Task: estimate the r2SCAN meta-GGA result for orthorhombic Y2Mo3O12 (Pbcn).
Answer: modulus of elasticity in shear 16 GPa and Young's modulus of elasticity 41 GPa

Q: What does r2SCAN meta-GGA give for ordered Ga0.5Al0.5P (P-4m2)?
A: The bulk elastic modulus is 89 GPa.